{"formula": "Cs₂AgYCl₆", "sg": "Fm3̄m, #225", "case": "+4.5% uniaxial strain along [001]", "xc": "GGA-PBEsol", "CBM effective mass [m_0]": 0.38}
{"formula": "Pb₃Sn₂S₂Se₃", "sg": "R3m, #160", "case": "+1.5% biaxial strain in the (001) plane", "xc": "GGA-PBEsol", "unit-cell parameter c [angstrom]": 50.71, "ρ [g/cm³]": 7.194, "mean nearest-neighbour distance [angstrom]": 2.967, "smallest first-neighbour distance of sulfur [angstrom]": 2.889, "distance from S to its farthest first-shell neighbor [angstrom]": 2.988, "lattice strain Δd/d_0 of the (001) planes [%]": -1.688}
{"formula": "beta-SnS", "sg": "Cmcm", "observed": "SnS (Pnma): band gap = 1.07 eV", "xc": "rev-vdW-DF2", "calculated energy band gap [eV]": 0.33}
{"formula": "La₃AlP", "sg": "Pm3̄m, #221", "xc": "PET-MAD-S 1.6 (machine-learned potential)", "arithmetic mean of the Voigt and Reuss shear moduli [GPa]": 26.42, "modulus of elasticity (Hill average) [GPa]": 66.70, "elastic modulus C11 [GPa]": 130.1, "elastic modulus C12 [GPa]": 5.13, "elastic modulus C44 [GPa]": 13.55, "Hill-averaged Poisson ratio": 0.262}